CaY2Se4 (Imma), Cl substituting for Se (4-fold site), 1 in 32 / r2SCAN meta-GGA (remark: doubtful) / ΔE_sub -0.42 eV
CaCr2HfO6 (R3), Sn substituting for Cr (site 1 of 2), 1 in 8 / r²SCAN+rVV10 (remark: doubtful: it includes the strain energy of another functional's geometry) / ΔE_sub 3.63 eV
orthorhombic Sr2Zn4In3Ge (C222), substitutional Ga on the Zn site (site 2 of 3), substitution level 1/12 / r2SCAN meta-GGA / ΔE_sub -0.24 eV
tetragonal Mg3WPt12 (P4/mmm), substitutional Ca on the Mg site (site 1 of 2), substitution level 1/6 / N12 / ΔE_sub 0.17 eV
HfSbS4, F substituting for S (next to 2 Hf and 1 Sb) in a sheet, 1 in 24 / SevenNet-l3i5 (machine-learned potential) / ΔE_sub -3.00 eV
hexagonal Co2Al5 (P63/mmc), substitutional Ga on the Co site (12-fold site), substitution level 1/8 / AM05 (remark: doubtful: it includes the strain energy of another functional's geometry) / ΔE_sub 2.49 eV
cubic TbCu4In (F-43m), substitutional Zn on the Cu site, substitution level 1/16 / GGA-PBEsol (remark: doubtful) / ΔE_sub 0.10 eV
Mg2CdHgTe4 (I-4), As substituting for Te, 1 in 16 / r²SCAN+D3(BJ) (remark: doubtful: it includes the strain energy of another functional's geometry) / ΔE_sub 1.76 eV
tetragonal Sr2ZnSi2O7 (P-421m), substitutional Sb on the Zn site, substitution level 1/4 / DFT-LDA (remark: doubtful: it includes the strain energy of another functional's geometry) / ΔE_sub 4.61 eV
trigonal AgGaP2Se6 (P-31c), substitutional Cd on the Ga site, substitution level 1/4 / r²SCAN+D3(BJ) / ΔE_sub 0.28 eV
tetragonal Mg3Y4Ga (P4/mmm), substitutional Ag on the Mg site (next to 6 Mg and 8 Y), substitution level 1/12 / SevenNet-l3i5 (machine-learned potential) / ΔE_sub -0.37 eV
tetragonal BaCa3Pd (I4mm), substitutional Co on the Pd site, substitution level 1/5 / r²SCAN+rVV10 / ΔE_sub 2.61 eV
triclinic Hf5N2 (P-1), substitutional Ti on the Hf site (site 3 of 3), substitution level 1/20 / HSE06 hybrid DFT / ΔE_sub 0.11 eV
tetragonal YMnPt6 (P4/mmm), substitutional Cu on the Pt site (next to 4 Mn and 8 Pt), substitution level 1/24 / PET-OMat-S (machine-learned potential) / ΔE_sub 0.18 eV
Ag4Al7 (P1), Mg substituting for Ag (site 2 of 4), 1 in 12 / GGA-PBEsol / ΔE_sub 0.02 eV
monoclinic ordered Ga0.25Al0.75Sb (Pm), substitutional Pb on the Ga site, substitution level 1/4 / r2SCAN meta-GGA / ΔE_sub 1.17 eV
monoclinic ordered InP0.25As0.75 (Pm), substitutional Si on the P site, substitution level 1/4 / GGA-PBEsol (remark: doubtful) / ΔE_sub 1.44 eV
In3AlN3As (Pm), C substituting for As, 1 in 4 / GGA-PBEsol / ΔE_sub 0.53 eV
fergusonite YNbO4, substitutional Sr on the Y site, substitution level 1/8 / r2SCAN meta-GGA / ΔE_sub 4.83 eV
β-BeO, substitutional Br on the O site, substitution level 1/32 / SCAN (remark: doubtful: it includes the strain energy of another functional's geometry) / ΔE_sub 12.30 eV
tetragonal Zr2AgS4 (I41/amd), substitutional Ta on the Zr site, substitution level 1/8 / mBEEF (remark: doubtful: it includes the strain energy of another functional's geometry) / ΔE_sub 2.48 eV
hexagonal Mo4AlGeC2 (P-6m2), substitutional Ga on the Ge site, substitution level 1/4 / GGA-PBEsol / ΔE_sub -0.18 eV
NiAs-type TiSe, substitutional Ni on the Ti site, substitution level 1/18 / AM05 (remark: doubtful: it includes the strain energy of another functional's geometry) / ΔE_sub 2.33 eV
tetragonal Ca2MgSi2O7 (P-421m), substitutional Au on the Mg site, substitution level 1/4 / r2SCAN meta-GGA / ΔE_sub 8.00 eV
Si2GeSn (R-3m), B substituting for Si (next to 3 Ge and 1 Sn), 1 in 16 / HSE06 hybrid DFT (remark: doubtful: it includes the strain energy of another functional's geometry) / ΔE_sub 1.46 eV
monoclinic MoB (C2/c), substitutional Zr on the Mo site, substitution level 1/14 / optB86b-vdW (remark: doubtful: it includes the strain energy of another functional's geometry) / ΔE_sub -0.62 eV
Mg5Ag6Al (C2/m), Sn substituting for Mg (site 3 of 3), 1 in 10 / r2SCAN meta-GGA / ΔE_sub 0.62 eV
L10 NbIr, substitutional Sc on the Ir site, substitution level 1/16 / mBEEF (remark: doubtful: it includes the strain energy of another functional's geometry) / ΔE_sub 1.41 eV
cubic Au3Cu (Pm-3m), substitutional Fe on the Cu site, substitution level 1/8 / r²SCAN+rVV10 / ΔE_sub 0.67 eV
orthorhombic ordered Sc0.5In0.25Al0.25N (Cmmm), substitutional Zn on the Al site, substitution level 1/6 / HSE06 hybrid DFT / ΔE_sub 4.10 eV
hexagonal Zr4AlN3 (P63/mmc), substitutional S on the N site (site 1 of 2), substitution level 1/18 / GGA-PBEsol / ΔE_sub 2.12 eV
tetragonal Sr2Cu2SSeF2 (P4mm), substitutional Mn on the Cu site, substitution level 1/8 / GGA-PBEsol / ΔE_sub 0.96 eV